r2SCAN+rVV10 run on ThSbSe (P4/nmm) finished: mean Bader atomic volume of thorium = 22.7 Å3, mean Bader atomic volume of antimony = 27.6 Å3, mean Bader atomic volume of selenium = 29.4 Å3
r²SCAN run on Mg2PdPt (I4/mmm) (remark: metallic, and in good metals electrons carry most of the heat) finished: electron thermal conductivity k_e at 300 K (WF law) = 230 W/m·K, B/G = 2.45, longitudinal sound velocity = 4.46 km s⁻¹, transverse elastic wave velocity v_t = 2.29 km s⁻¹, mean sound speed = 2.57 km s⁻¹, characteristic Debye temperature Θ = 306 K, κ_L,min = 0.81 W/m·K
r²SCAN run on NbPd₃ (P6₃/mmc) finished: position of the reflectivity dip = 480 nm, R at the reflectance dip = 60 %
r²SCAN run on NiTiVS₄ (Cm) finished: second-order elastic constant C11 = 148 GPa, second-order elastic constant C12 = 36.0 GPa, second-order elastic constant C13 = 51.2 GPa, second-order elastic constant C22 = 169 GPa, second-order elastic constant C23 = 46.1 GPa, second-order elastic constant C33 = 151 GPa
r²SCAN run on Sr₃MgPt₈ (R3m) finished: absorptive part of the interband relative permittivity at 0.5 eV = 65, absorptive part of the interband relative permittivity at 0.75 eV = 39, absorptive part of the interband relative permittivity at 1 eV = 23, absorptive part of the interband relative permittivity at 1.25 eV = 29, absorptive part of the interband relative permittivity at 1.5 eV = 31, absorptive part of the interband relative permittivity at 2 eV = 19
r2SCAN+U run on Li4NiPd3O8 (C2/m) finished: cell volume per atom = 9.7 Å³/atom
r²SCAN run on CoPt₃ (P6̄m2) finished: magnetization = 0.65 T, spin polarization at the Fermi level = -52 %; vs observed: CoPt3 (Pm-3m): saturation magnetisation 0.377 T
HSE run on RbCrP2S7 (C2) finished: computed bandgap energy = 3.08 eV